{"formula": "α-cristobalite SiO2(101) with 4.9 single silanols per nm²", "case": "band of the O-H stretch of weakly hydrogen-bonded OH bonded to Si (the lower in wavenumber of 2 such; one mode per cell) at the reacting site after the step Mg-O-H* + HfCl4 → Mg-O-HfCl3* + HCl (earlier: MgCp2 binds at O-H and loses Cp as CpH, then H2O replaces the grafted group's Cp with OH, releasing CpH), 1.6 nm² cell", "xc": "r²SCAN+rVV10", "remark": "not checked against measurements; the product may have lower forms", "infrared intensity I_⊥ (per cell, field perpendicular to the surface plane) [km/mol]": 200}